We ran PBEsol on rescaled r²SCAN geometries on one boron atom captured by a single vacancy in platinum [Fm-3m, cubic] (B–Pt coordination number 5, vacancy formation term included, B chemical potential of α-rhombohedral boron) (remark: not checked against measurements; run without spin, though r2SCAN would give the crystal moments) and found that its solution energy (without zero-point energy) is 0.39 eV.
We ran r²SCAN+rVV10//rev-vdW-DF2 on the surface reaction CpH_ads → Cp_ads + H_ads on Al3Ta(110) with Al termination (remark: the same calculation in rev-vdW-DF2 missed its lab check) and found that its activation barrier from the adsorbed reactant is 0.54 eV and its energy of the transition state relative to the gas-phase reactant is -0.35 eV.
We ran rev-vdW-DF2 on the elementary step cyclo[C(CH2CH3)(SiCl2)CHCHCHCH]* → C5H4Et* + SiCl2* on the silicon-terminated NiSi2(111) surface (remark: this method missed its lab check) and found that its activation barrier from the adsorbed reactant is 1.37 eV.
We ran HSE06 on an N vacancy near the interface of pseudomorphic Al0.25Ga0.75N on GaN(0001) (6.2 Å inside GaN from its N-polar (000-1) interface with Al0.25Ga0.75N (interface 2), bonded to 4 Ga) (remark: one site in one model) and found that its net spin moment (charge state +1) is 0.00 μB and its shortest distance across the vacancy, Ga-Ga (charge state +1) is 3.20 Å.
We ran r2SCAN on Cu-for-Ru substitution at the Σ5 (310)[001] symmetric tilt grain boundary in RuAl of CsCl type (A = 0.84 nm² per solute) (remark: not checked against measurements) and found that its segregation energy from a substitutional site in bulk RuAl (negative if bound) (most stable site) is 0.04 eV.
When Y_Hf–V_O pair at the 180° (100) DW in polar o-phase HfO2 (Pca2_1) (same sign of tetragonal distortion in both domains, no polar-layer offset, defect of charge +1 at fractional coordinates (0.5, 0, 0.5) and (0.25, -0.25, 0.25) of the paraelectric parent, 3-coordinated oxygen site, wall area 51 Å² per defect) is calculated with r²SCAN+rVV10, the shortest bond of Y (at its best place at the wall) is 2.10 Å, the Bader charge of Y (at its best place at the wall) is 2.22 e, the shortest bond of Y (in its preferred domain) is 2.18 Å and the Bader charge of Y (in its preferred domain) is 2.22 e.
When a C atom (bonded to 2 F and C, and to 2 Mo of the surface) of intact adsorbed hexafluorobutadiene on clean Mo(110) (coverage 0.89 × 10¹⁴ cm⁻²) is calculated with r²SCAN+rVV10 (remark: at best metastable, as a reacted form is lower), the shortest bond length C-F is 1.39 Å, the longest bond length C-F is 1.45 Å, the bond length C-C is 1.43 Å, the shortest bond length C-Mo (to the surface) is 2.16 Å, the longest bond length C-Mo (to the surface) is 2.69 Å and the height above the adsorbate-free surface's top heavy atom is 2.0 Å.
When gaseous Ti(C5Me5)(OMe)2 (name: dimethoxo(pentamethylcyclopentadienyl)titanium) is calculated with ωB97M-V//ωB97X-D3(BJ) (remark: a ground state's spin is unsure; more diffuse functions might bind the anion more; the ion is at best metastable), the Ti 3d share of the extra electron's orbital in the relaxed anion is 72 %, the Ti 4s share of the extra electron's orbital in the relaxed anion is 16 %, the C 2p share of the extra electron's orbital in the relaxed anion is 6 % and the root-mean-square radius of the extra electron's orbital in the relaxed anion is 1.8 Å.